First-principles data

At the r2SCAN meta-GGA level, YVCo₃ in Pmmn, orthorhombic shows a cell volume per atom of 15.3 Å³/atom.
At the r²SCAN+rVV10 level, Co2RuSb4 in I4/mmm shows a ΔHf of 0.14 eV atom⁻¹.
According to r2SCAN meta-GGA, SrCaPd2O5 in P21212 has a net spin moment of 0.00 μB per atom.
At the r2SCAN meta-GGA level, the (010) facet of Ti₄CrMnInAl in Pmm2, orthorhombic shows a specific surface energy of 1.83 J m⁻².
According to r2SCAN meta-GGA, Sc₃PdH₄ in P4/mmm, tetragonal has a calculated band gap of 0.00 eV.
At the r2SCAN meta-GGA level, Au₂TiSi in Cmcm, orthorhombic shows a net spin moment of 0.00 μB per atom.
At the r2SCAN meta-GGA level, MgCo₈Ru₃ in P3̄m1, trigonal shows a maximum local moment m_max of 1.99 Bohr magnetons, a μ0M of 1.32 T, a modulus of the electron spin polarization P(EF) of 41 % and an energy of the lowest non-ferromagnetic order relative to the ferromagnetic state of 24 meV per magnetic atom.
According to r2SCAN meta-GGA, the (001) facet of tetragonal β-bismuth oxide has a specific surface energy of 0.39 J m⁻².
According to r²SCAN+rVV10, Au2CmBr5 in P-1 has a cell volume per atom of 30.8 Å³/atom.
According to r2SCAN meta-GGA, CuSc₂TaN₄ in P2₁/c, monoclinic has a calculated direct band gap of 1.19 eV.
At the r²SCAN+U level, La₂MgO₄ in Pbam, orthorhombic (nonmagnetic calculation) shows a cell volume per atom of 14.6 Å³/atom.
According to r²SCAN+rVV10, Cu₁₈Zn₂O₁₅ in I4̄, tetragonal has a net spin moment of 0.00 μB per atom.